## Sr5CaTe6 [C2/m]
r2SCAN shifted to the HSE06 gap + spin-orbit coupling results
computed energy difference ΔE (absorption onset minus band gap): 0.84 eV
photon energy hν at the 10 per micron onset of direct absorption: 3.30 eV
589 nm absorption coefficient due to k-conserving transitions: 0.00 per μm
η_max of an ideal 0.5 μm thick solar cell (direct transitions only): 3.5 %

## Ag3(AsO4)2 [P1]
r2SCAN shifted to the HSE06 gap results
computed energy difference ΔE (absorption onset minus band gap): 0.14 eV
photon energy hν at the 10 per micron onset of direct absorption: 1.90 eV
589 nm absorption coefficient due to k-conserving transitions: 56 per μm
η_max of an ideal 0.5 μm thick solar cell (direct transitions only): 24.1 %

## AgPdBr4 [C2/c]
r2SCAN+rVV10 shifted to the HSE06 gap results
computed energy difference ΔE (absorption onset minus band gap): 0.20 eV
photon energy hν at the 10 per micron onset of direct absorption: 1.31 eV
589 nm absorption coefficient due to k-conserving transitions: 21 per μm
η_max of an ideal 0.5 μm thick solar cell (direct transitions only): 26.0 %

## Zr2NiRuSb2 [I-42d]
r2SCAN shifted to the HSE06 gap results
computed energy difference ΔE (absorption onset minus band gap): 0.66 eV
photon energy hν at the 10 per micron onset of direct absorption: 1.94 eV
589 nm absorption coefficient due to k-conserving transitions: 15 per μm
η_max of an ideal 0.5 μm thick solar cell (direct transitions only): 15.8 %

## BaMgF6 [C2/m]
r2SCAN shifted to the HSE06 gap results
computed energy difference ΔE (absorption onset minus band gap): 0.08 eV
photon energy hν at the 10 per micron onset of direct absorption: 3.24 eV
589 nm absorption coefficient due to k-conserving transitions: 0.00 per μm
η_max of an ideal 0.5 μm thick solar cell (direct transitions only): 3.0 %

## Na2PtIr2S6 [C2/m]
r2SCAN shifted to the HSE06 gap results
computed energy difference ΔE (absorption onset minus band gap): 0.11 eV
photon energy hν at the 10 per micron onset of direct absorption: 2.18 eV
589 nm absorption coefficient due to k-conserving transitions: 6.6 per μm
η_max of an ideal 0.5 μm thick solar cell (direct transitions only): 21.7 %

## CdGaAlTe4 [I-4]
r2SCAN shifted to the HSE06 gap + spin-orbit coupling results
computed energy difference ΔE (absorption onset minus band gap): 0.27 eV
photon energy hν at the 10 per micron onset of direct absorption: 2.64 eV
589 nm absorption coefficient due to k-conserving transitions: 2.1 per μm
η_max of an ideal 0.5 μm thick solar cell (direct transitions only): 19.8 %

## SrLaCuTe2Se [Cmcm]
r2SCAN+rVV10 shifted to the HSE06 gap results
computed energy difference ΔE (absorption onset minus band gap): 0.61 eV
photon energy hν at the 10 per micron onset of direct absorption: 2.89 eV
589 nm absorption coefficient due to k-conserving transitions: 2.2 per μm
η_max of an ideal 0.5 μm thick solar cell (direct transitions only): 15.2 %

## K2TiTeS2 [Cmcm]
r2SCAN+rVV10 shifted to the HSE06 gap results
computed energy difference ΔE (absorption onset minus band gap): 0.53 eV
photon energy hν at the 10 per micron onset of direct absorption: 2.05 eV
η_max of an ideal 0.5 μm thick solar cell (direct transitions only): 20.2 %

## PuVF6 [P-1]
r2SCAN+U shifted to the HSE06 gap results
computed energy difference ΔE (absorption onset minus band gap): 0.05 eV
photon energy hν at the 10 per micron onset of direct absorption: 3.37 eV
589 nm absorption coefficient due to k-conserving transitions: 0.00 per μm
η_max of an ideal 0.5 μm thick solar cell (direct transitions only): 5.8 %

## KNaAuBi [P21/m]
r2SCAN+rVV10 shifted to the HSE06 gap results
computed energy difference ΔE (absorption onset minus band gap): 0.30 eV
photon energy hν at the 10 per micron onset of direct absorption: 1.44 eV
589 nm absorption coefficient due to k-conserving transitions: 54 per μm
η_max of an ideal 0.5 μm thick solar cell (direct transitions only): 22.6 %

## CuNiTeO6 [P42nm]
r2SCAN+U shifted to the HSE06 gap results
computed energy difference ΔE (absorption onset minus band gap): 0.02 eV
photon energy hν at the 10 per micron onset of direct absorption: 1.95 eV
589 nm absorption coefficient due to k-conserving transitions: 41 per μm
η_max of an ideal 0.5 μm thick solar cell (direct transitions only): 31.3 %